PBEsol gives cubic TiVWMn (F4̄3m) a N(E) within ~0.2 eV of E_F of 1.077 states/eV per atom, a mean carrier speed at the Fermi energy of 3.939 10⁵ m/s, a G_VRH of 73.28 GPa, a Young's modulus (Voigt–Reuss–Hill average) of 198.7 GPa, an elastic modulus C11 of 371.4 GPa and an elastic modulus C12 of 158.1 GPa.
r2SCAN gives the (112̄0) surface plane of rhombohedral SrCaPtAl (R3m) (t_film = 12.9 Å) a calculated E_g of 0.0 eV.
mBEEF predicts that the (110) surface of Nb2CrRu (P4/mmm) (4.4 Å film) (remark: doubtful: it includes the strain energy of another functional's geometry) has an E_surf of 2.4 J/m².
MACE-MPA-0+D3(BJ) (machine-learned potential) predicts that monoclinic MgV₂Cl₆ (C2/m) (remark: not the ground state) has a G_VRH of 13.27 GPa, a Young's modulus (Voigt–Reuss–Hill average) of 34.09 GPa and a Poisson's ratio (Hill) of 0.285.
PBEsol predicts that orthorhombic Ti₆Ir₅ (Cmmm) has a N(E) within ~0.4 eV of E_F of 0.862 states/eV per atom, a G_VRH of 64.38 GPa, a Young's modulus (Voigt–Reuss–Hill average) of 175.7 GPa, a Poisson's ratio (Hill) of 0.364, a longitudinal wave speed c_L in a polycrystal of 4.965 km/s and a polycrystalline shear wave velocity of 2.295 km/s.
SG4 gives the (110) surface of ZrTaC (C2/m) (12.1 Å film) a N(E) within ~0.2 eV of E_F of 0.739 states/eV per atom.
r2SCAN+rVV10 gives the (100) surface plane of tetragonal BaLaNiRuO₆ (I4̄) (t_film = 11.1 Å) a maximum site-projected spin moment of 1.754 μB.
r2SCAN predicts that neutral Bᵢ in monoclinic Pd₆B (C2/c) (42-atom simulation cell) has a max. displacement of host atoms of 0.118 Å.
r2SCAN gives In substituting for Si (site 1 of 3) in Y2FePt3Si4 (C222) (1 in 12) (remark: doubtful: the average over energy may be far from the value at the Fermi level itself, and can even change the other way) a N(E) within ~0.4 eV of E_F of 0.387 states/eV per atom.
HSE06 gives Zr_Lu (site 2 of 3) in monoclinic YLuO₃ (Cm) (1 in every 6 substituted) a calculated largest E_g near the Fermi energy of 4.268 eV, a calculated occupied-unoccupied gap of 1.218 eV, a total magnetic moment per cell of 1 μB and a maximum site-projected spin moment of 0.408 μB.
LDA gives the (010) surface plane of monoclinic PdNi₃ (C2/m) (t_film = 3.9 Å) a net magnetic moment μ of 0.7 μ_B/atom.
r2SCAN predicts that Au substituting for Mo in MoB (C2/c) (1 in 14) has a unit cell dimension a of 3.177 Å, a b lattice parameter of 8.510 Å, a cell length c of 3.082 Å, an average of the 7 shortest interatomic distances from the doping site of 2.428 Å and a volumetric strain based on volume per atom of 1.142 %.
rVV10 gives neutral V_Se (site 2 of 4) in trigonal TaPt₃Se₈ (P3̄m1) (36-atom supercell, referenced to the pure elements) a defect formation energy of 1.6 eV.
SOGGA gives CdSiAs2 (P-4m2) a N(E) within ~0.4 eV of E_F of 0.164 states/eV per atom.
r2SCAN predicts that neutral Te_Sc (12-fold site) in tetragonal Sc₅Te₄ (I4/m) (27-atom simulation cell) has an avg. 1NN radial relaxation around the defect (+ outward, − inward) of 0.049 Å and a max. displacement of host atoms of 0.512 Å.
HSE06 predicts that the (110) surface of IrGe2 (Fm-3m) (12.5 Å film) (remark: doubtful) has a N(E) within ~0.2 eV of E_F of 0.267 states/eV per atom.
HSE06 gives CdZn4Se4Te (I-4m2) a calculated E_g of 1.9 eV.
optB88-vdW predicts that Pd_V in D022 vanadium trialuminide (1 in every 9 substituted) has a N(E) within ~0.4 eV of E_F of 0.315 states/eV per atom.
r2SCAN+D3(BJ) gives the (010) surface plane of monoclinic Ag₂CdSiSeTe₃ (Cm) (t_film = 4.4 Å) a calculated E_g of 2.0 eV.
HSE06 gives MgZnHfO4 (Cm) a calculated density of 6.144 g/cm³, an average nearest-neighbour interatomic distance of 1.957 Å, a unit cell dimension a of 11.21 Å, a b lattice parameter of 3.263 Å, a cell length c of 5.121 Å and a ∠(a, c) of the conventional cell of 106.5 deg.
r2SCAN+rVV10 predicts that neutral Sn_Te (site 7 of 8) in monoclinic Sn₂BiSb₃Te₈ (Cm) (42-atom supercell, referenced to the pure elements) has a defect formation energy of 1.4 eV.
PBEsol predicts that neutral V_C (site 1 of 2) in trigonal Ti₅NbC₂N₄ (P3m1) (48-atom supercell, referenced to the pure elements) has a defect formation energy of 1.0 eV.
PBEsol predicts that the (100) surface plane of tetragonal SrRuIrSi₂ (I4̄m2) (t_film = 6.2 Å) has a N(E) within ~0.2 eV of E_F of 0.656 states/eV per atom.
HSEsol gives the (110) surface plane of cubic Mg₂AuAg (Fm3̄m) (t_film = 9.2 Å) a workfunction of 4.1 eV.
PBEsol gives the (112̄0) surface plane of rhombohedral Hf₂CSe (R3m) (t_film = 5.1 Å) (remark: doubtful: the gap is so narrow that the bands may be crossed or inverted) a calculated direct band gap of 0.054 eV.
mBEEF gives rhombohedral SrCu₃ (R3̄m) a N(E) within ~0.4 eV of E_F of 0.375 states/eV per atom.
HSE06 gives the (100) surface plane of tetragonal CaPdGa₂Ge (I4mm) (t_film = 4.1 Å) (remark: doubtful: it includes the strain energy of another functional's geometry) an E_surf of 1.0 J/m².
r2SCAN predicts that Ag_Au in L12 AuCu₃ (1 in every 8 substituted) has a substitution energy E_sub of 0.5 eV.
PBEsol gives monoclinic In₃BAs₂Sb₂ (Cm) a volume per atom of 27 Å³ per atom.
HISS gives the (111) surface plane of Cu3Au-type MnPd₃ (t_film = 4.4 Å) (remark: doubtful) a N(E) within ~0.2 eV of E_F of 0.323 states/eV per atom and a degree of spin polarisation around E_F of -62.71 %.
LDA gives Bi substituting for Sn in La5Sn3O (P63/mcm) (1 in 12) a N(E) within ~0.4 eV of E_F of 0.655 states/eV per atom.
r2SCAN predicts that neutral V_C (next to 3 Hf and 3 Ta) in monoclinic Hf₃Ta₄NbC₈ (P2/m) (32-atom supercell, referenced to the pure elements) has a defect formation energy of 1.5 eV.